First-principles data

r2SCAN run on W3MoSi8 (Cmmm), germanium substitutional on silicon (next to 1 Mo, 5 Si and 4 W), Ge doping level: 6.25% finished: electronic density of states near the Fermi level (within about 0.4 eV) = 0.108 states/eV per atom
MACE-MPA-0+D3(BJ) (machine-learned potential) run on Mg2Cd2TeS3 (Cm) finished: transverse acoustic velocity vT in polycrystalline form = 1.804 km s⁻¹, Debye temperature from elastic constants = 204.3 K
MS-B86bl run on L12 FePd3 finished: electronic density of states near the Fermi level (within about 0.4 eV) = 0.819 states/eV per atom, spin polarization P close to the Fermi level = -40.91 %, highest spin magnetic moment among all atomic sites = 3.417 μ_B; vs measured: ordered moment 2.7 μB (Cu3Au type, for Fe)
OFR2 run on Ta2PdS6 (C2/m), chlorine substitutional on sulfur (site 2 of 3), 1 of 18 replaced finished: electronic density of states near the Fermi level (within about 0.4 eV) = 0.167 states/eV per atom
HSE03+SOC run on GeTe (P3m1), sheet, 3 layers finished: calculated band gap Eg = 0.4 eV; vs measured: bulk GeTe (amorphous): optical gap 0.7 eV (amorphous)
r²SCAN+rVV10 run on montroydite (mercury(II) oxide) (Pnma), bismuth substitutional on mercury, Bi doping level: 25% finished: calculated E_LUMO − E_HOMO = 0.000 eV
PET-OMat-S (machine-learned potential) run on SrCa3Ir2Au2In8 (Cm) finished: atomic volume = 24 Å³/atom
revPBE0+SOC run on Cu2HgSnSSe3 (Cm), germanium substitutional on tin, 1 of 4 replaced finished: calculated largest gap near EF = 1.144 eV, calculated E_LUMO − E_HOMO = 1.144 eV
LDA run on Sn4Hg2Se2STe3 (Pm) (remark: doubtful: it includes the strain energy of another functional's geometry) finished: E_f = -0.3 eV per atom
r²SCANh run on FeB4O7 (Cmcm) finished: calculated E_LUMO − E_HOMO = 2.626 eV, highest spin magnetic moment among all atomic sites = 3.547 μ_B
PBEsol run on RhGe4 (P3_121), lead substitutional on germanium (site 1 of 3), 1 of 24 replaced finished: substitution energy E_sub = 0.9 eV
SCAN+rVV10 run on Sr3Ga3Ge2NbO14 (P321) finished: calculated largest gap near EF = 3.987 eV, calculated E_LUMO − E_HOMO = 3.987 eV